Computed values

* alpha-rhombohedral B, -1.6% biaxial strain in the (10-10) plane: DFT-PBEsol (remark: without LO-TO splitting) ω_max(Γ) 1230 cm⁻¹